Q: What does DFT (PBEsol) give for PdSe (space group P63/mmc)?
A: The energy of formation is -0.30 eV per atom.

Task: estimate the DFT (PBE) result for SnSrTi2O6 (space group Amm2).
Answer: energy of formation -2.73 eV per atom

Task: estimate the DFT (PBEsol) result for A15 triniobium germanide.
Answer: energy of formation -0.33 eV per atom

Q: What does DFT (PBE) give for hexagonal LiCaAs (space group No. 189)?
A: The energy of formation is -1.06 eV per atom.